r2SCAN run on HfMoTe₂S₂ (space group P3m1, trigonal) finished: net magnetization = 0.00 μB per atom